## LiGaI4 (P21/c)
r²SCAN+rVV10 results
volumetric mass density: 4.50 g/cm^3
energy relative to competing phases: -28 meV per atom
E_coh: 2.59 eV per atom

## Tl3WO3F3 (P21)
r²SCAN+rVV10 results
volumetric mass density: 8.43 g/cm^3
energy relative to competing phases: -28 meV per atom
E_coh: 4.76 eV per atom